Computed values

Compound & Symmetry & Theory & Result & measured \\
\hline
Sc4NiRh2Pd & R-3m & r²SCAN & volume-normalised absorption cross-section of a small spherical particle in water over 400–700 nm 23 μm²/μm³; volume-normalised absorption cross-section of a small spherical particle in water over 700–1350 nm 7.9 μm²/μm³ & - \\
BaGe2S5 & Fd-3m & r2SCAN+rVV10 & G 16.0 GPa; E-modulus 41.6 GPa; Poisson ratio (ν) 0.30; volumetric mass density 3.53 g/cm3; bulk modulus −V(∂P/∂V) 33.9 GPa; universal elastic anisotropy (AU) 0.49 & density = 3.55 g/cm³ (cubic, calculated from X-ray cell) \\